DFT results

r²SCAN+rVV10 gives the reaction AlH3(NMe3) → AlH3* + NMe3 (AlH3(NMe3) = trihydrido(trimethylamine)aluminium) on amorphous SiO₂ surface bearing 4.1 OH groups per nm² (cell footprint 1.45 nm²) (remark: one patch of a glass that a learned potential made; the saddle may be that of another motion; the slab has a lower form) a transition-state Bader charge of the reacting O atom of -1.51 e, a transition-state Bader charge of the reacting Al atom of 2.35 e and a transition-state Bader charge of the reacting N atom of -1.04 e.